Simulation summary

Compound	Symmetry	System	measured	Theory	Remark	Surface energy γ [J/m²]
MgO3Si(100) surface	C2/m, no. 12	10.3 Å thick	-	GGA-PBE	doubtful: it includes the strain energy of another functional's geometry	0.84
delta′-NTi2(110) surface	-	7.3 Å thick	-	GGA-PBE	doubtful: it includes the strain energy of another functional's geometry	2.74
ZrTi2	P-6m2	(11-20) surface, 11.7 Å film	-	EAM (force field)	-	1.30
ordered Ge0.5Si0.5O2(110) surface	I4_1md, no. 109	4.3 Å thick	-	GGA-PBEsol	-	1.09
Al4CoRu(11-20) surface	R-3m, no. 166	4.0 Å thick	-	GGA-PBE	-	1.48
PtSiV(10-10) surface	P6_3/mmc, no. 194	10.9 Å thick	-	GGA-PBEsol	-	1.90
hcp Ru	P63/mmc	(10-10) surface, 4.6 Å film	-	GGA-PBEsol	doubtful: it includes the strain energy of another functional's geometry	3.24
BiBrCdS2(010) surface	C2/m, no. 12	6.0 Å thick	-	GGA-PBEsol	-	0.55
Nb3S4(0001) surface	P6_3/m, no. 176	6.7 Å thick	-	r2SCAN meta-GGA	-	1.12
AlCo(001) surface	C2/m, no. 12	7.8 Å thick	-	PET-OMat-S (machine-learned potential)	-	1.86
Al6Cu2Ru(10-10) surface	P-3m1, no. 164	14.1 Å thick	-	RPBE	doubtful: it includes the strain energy of another functional's geometry	1.34
HfZrC2	P-6m2	(11-20) surface, 5.0 Å film	-	PW91	doubtful: it includes the strain energy of another functional's geometry	3.47
fluorite-type H2Lu(110) surface	-	8.8 Å thick	-	GGA-PBE	doubtful: it includes the strain energy of another functional's geometry	1.25
hcp Au	P63/mmc	(0001) surface, 21.9 Å film	Au (Fm-3m): mean surface energy 1.4 J/m² (solid-vapor)	r2SCAN meta-GGA	doubtful: it includes the strain energy of another functional's geometry	0.80
RuSe2(100) surface	Pnnm, no. 58	7.4 Å thick	-	GGA-PBE	-	1.48
In2NP	Pmc21	(110) surface, 16.6 Å film	-	SevenNet-l3i5 (machine-learned potential)	-	0.56
rock-salt BaTe	Fm-3m	(110) surface, 9.8 Å film	-	PET-OMAD-S+D3(BJ) (machine-learned potential)	-	0.70
CaMg2Sb2(0001) surface	P-3m1, no. 164	14.9 Å thick	-	GGA-PBE	doubtful: it includes the strain energy of another functional's geometry	0.60
MnAu2	I4/mmm	(001) surface, 13.0 Å film	-	PET-OMat-S (machine-learned potential)	-	1.17
As2NiSn(11-20) surface	R3m, no. 160	6.0 Å thick	-	GGA-PBE	-	0.49
N2ScY(110) surface	P4/mmm, no. 123	7.1 Å thick	-	GGA-PBEsol	doubtful: it includes the strain energy of another functional's geometry	1.12
Al2CoNi(110) surface	P4/mmm, no. 123	4.0 Å thick	-	GGA-PBEsol	-	2.17
H4LiN2Na(010) surface	Fdd2, no. 43	6.3 Å thick	-	PBEsol+D3(BJ)	doubtful: it includes the strain energy of another functional's geometry	0.40
LiVOS	R3m	(11-20) surface, 5.9 Å film	-	GGA-PBEsol	doubtful: the cells may differ in a second way, such as a distortion that only some of them made, so their differences needn't come from the stated change	0.49